In3Al2P3As2 (R3m); PET-OMAD-S (machine-learned potential); mean atomic volume 24.4 Å³ per atom
Hf2Nb2B3 (C2/m), (001) in-plane biaxial strain of +1%; r2SCAN; mean atomic volume 14.9 Å³ per atom